Within LAK + Landauer transport, O at the Σ9 (114)[1-10] symmetric tilt boundary in face-centred cubic Ir (sitting substitutionally on Ir positions, solute excess counted as 0.8 solute atoms per nm²) (remark: the same calculation in r2SCAN missed its lab check on pure metals' clean boundaries; a lower structure may exist; may not be converged) is found to have a solute-induced increase in specific grain boundary resistance of 0.032 fΩ m², a specific resistance (resistance × area) of 0.601 fΩ m², an average reflection probability R of 54.8 % and an area-normalized Landauer conductance of 0.9106 ×10¹⁵ S/m².
Within PBEsol + Landauer transport, the Σ7 (111) twist GB in fcc Cu containing Mg (sitting substitutionally on Cu positions, solute excess counted as 0.86 solute atoms per nm²) (remark: the same calculation in r2SCAN missed its lab check on pure metals' clean boundaries; the solute changed the boundary's structure; may not be converged) is found to have a solute-induced increase in specific grain boundary resistance of -0.003 fΩ m², a specific resistance (resistance × area) of 0.102 fΩ m², an average reflection probability R of 10.2 % and an area-normalized Landauer conductance of 1.000 ×10¹⁵ S/m².